## RuSi in Pm3̄m, No. 221, antisite disorder, degree of long-range order η = 0.51, 1 for perfect order, 0 for a random alloy
PBEsol results
remark: the lattice partly rebuilt itself on relaxing; a cell changed shape, which a film might not allow
density of states at the Fermi level: 0.44 states/(eV atom)
energy above the perfect crystal: 0.329 eV/atom

## Ir in Fm3̄m, No. 225, free-standing 1.11 nm thick (111) film, 5-atomic-layer slab, ordered N adsorption on the top side at a coverage of 7.8 × 10¹⁴ atoms/cm²
PBEsol on rescaled r2SCAN geometries results
density of states at the Fermi level (per atom of the conductor): 1.13 states/(eV atom)

## MoP in P6̄m2, No. 187, free-standing 0.8 nm thick (0001) film, thickness 5 atomic layers, two Mo-terminated surfaces, plus an ordered top-side O adlayer, areal density 5.5 at./nm²
RPBE on rescaled r2SCAN geometries results
density of states at the Fermi level (per atom of the conductor): 1.01 states/(eV atom)

## MoSi2 in I4/mmm, randomly placed Ge atoms on Si sites, 5.8 per 100 lattice sites, or 9% of the Si sites
LDA on PBEsol geometries results
density of states at the Fermi level: 0.089 states/(eV atom)

## Cu in Fm3̄m, No. 225, randomly placed Si atoms on Cu sites, c = 2.9/100 per lattice site
PBEsol results
density of states at the Fermi level: 0.30 states/(eV atom)

## Mo in Im3̄m, No. 229, free-standing 0.94 nm diameter [111] nanowire, 12-atom repeat unit
r2SCAN results
remark: magnetic here, unlike the bulk, perhaps spuriously; functionals differ widely on its moments; another spin state competes
density of states at the Fermi level: 0.964 states/(eV atom)

## RhSi in Pnma, No. 62, antisite disorder, degree of long-range order η = 0.76, 1 for perfect order, 0 for a random alloy
PBEsol results
remark: the lattice partly rebuilt itself on relaxing; a cell changed shape, which a film might not allow
density of states at the Fermi level: 0.38 states/(eV atom)
energy above the perfect crystal: 0.224 eV/atom

## Ru₂Si in Pnma, No. 62, randomly placed Si vacancies, Si-site fraction 19%, overall site fraction 6.2/100
LDA on PBEsol geometries results
remark: many defects may have changed form on relaxing; a cell changed shape, which a film might not allow; not fully relaxed
density of states at the Fermi level: 0.89 states/(eV atom)

## Ni₂Al₃ in P3̄m1, No. 164, randomly placed Al atoms on Ni sites, Ni-site fraction 30%, overall site fraction 12.0/100
PBEsol results
remark: many defects may have changed form on relaxing
density of states at the Fermi level: 0.33 states/(eV atom)

## Ru in P6₃/mmc, No. 194, free-standing 0.64 nm thick (0001) film, 3-atomic-layer slab, ordered H adsorption on the top side at a coverage of 7.9 × 10¹⁴ atoms/cm²
RPBE on rescaled r2SCAN geometries results
density of states at the Fermi level (per atom of the conductor): 1.02 states/(eV atom)

## PtAl in P2₁3, No. 198, antisite disorder, degree of long-range order η = 0.75, 1 for perfect order, 0 for a random alloy
LDA on PBEsol geometries results
density of states at the Fermi level: 0.29 states/(eV atom)
energy above the perfect crystal: 0.204 eV/atom

## Al in Fm3̄m, No. 225, free-standing 1.47 nm diameter [110] nanowire, 30-atom repeat unit
r2SCAN results
density of states at the Fermi level: 0.277 states/(eV atom)

## RuAl in Pm3̄m, No. 221, free-standing 1.56 nm diameter [111] nanowire, 74 atoms/cell, cell formula Al₃₇Ru₃₇
r2SCAN results
remark: magnetic here, unlike the bulk, perhaps spuriously; functionals differ widely on its moments
density of states at the Fermi level: 0.632 states/(eV atom)

## Os in P6₃/mmc, No. 194, free-standing 1.53 nm diameter [2-1-10] nanowire, 36-atom repeat unit
PBEsol on rescaled r2SCAN geometries results
density of states at the Fermi level: 1.14 states/(eV atom)

## WSi₂ in I4/mmm, No. 139, free-standing 1.26 nm diameter [110] nanowire, 42 atoms/cell, cell formula W₁₄Si₂₈
PBEsol + non-self-consistent spin-orbit coupling on rescaled r2SCAN geometries results
remark: functionals differ widely on its moments; its moments gain little, and may vanish with more k-points
density of states at the Fermi level: 0.472 states/(eV atom)

## HfN in Fm3̄m, No. 225, randomly placed O atoms on N sites, N-site fraction 6%, overall site fraction 2.9/100
r2SCAN on PBEsol geometries results
density of states at the Fermi level: 0.28 states/(eV atom)

## TiSi₂ in Fddd, No. 70, free-standing 1.21 nm diameter [100] nanowire, a < b < c setting, 39 atoms per wire unit cell, composition Ti₁₃Si₂₆
r2SCAN results
remark: partly reconstructed from the ideal cut
density of states at the Fermi level: 0.457 states/(eV atom)

## TaSi₂ in P6₂22, No. 180, free-standing 0.48 nm diameter [2-1-10] nanowire, 6 atoms/cell, cell formula Ta₂Si₄
PBEsol + non-self-consistent spin-orbit coupling on rescaled r2SCAN geometries results
remark: partly reconstructed from the ideal cut
density of states at the Fermi level (broadened, with the Fermi level inside its gap): 0.338 states/(eV atom)

## Co in P6₃/mmc, No. 194, free-standing 1.06 nm thick (10-10) film, 10-atomic-layer slab, Co-terminated on both sides with an unrelaxed first interlayer spacing of 0.71 Å
RPBE on rescaled PBEsol geometries results
density of states at the Fermi level: 0.918 states/(eV atom)

## RhAl in Pm3̄m, No. 221, randomly placed interstitial O atoms, c = 6.1/100 per lattice site
PBEsol results
density of states at the Fermi level: 0.25 states/(eV atom)

## Al₃Nb in I4/mmm, No. 139, randomly placed Al atoms on Nb sites, DO22 structure, 3.1 defects/100 lattice sites = 12% of Nb positions
r2SCAN on PBEsol geometries results
density of states at the Fermi level: 0.21 states/(eV atom)

## NiAl in Pm3̄m, No. 221, free-standing 0.61 nm thick (110) film, 3-atomic-layer slab, ordered O adsorption on the top side at a coverage of 8.6 × 10¹⁴ atoms/cm²
RPBE on rescaled r2SCAN geometries results
density of states at the Fermi level (per atom of the conductor): 0.494 states/(eV atom)

## CoAl in Pm-3m, free-standing 1.26 nm diameter [111] nanowire, 54 atoms per repeat, as Al27Co27
r2SCAN on rescaled PBEsol geometries results
remark: functionals differ widely on its moments
density of states at the Fermi level: 0.383 states/(eV atom)

## Al2Sc in Fd-3m, randomly placed Al atoms on Sc sites, 5.9 per 100 lattice sites, or 18% of the Sc sites
PBEsol results
density of states at the Fermi level: 0.57 states/(eV atom)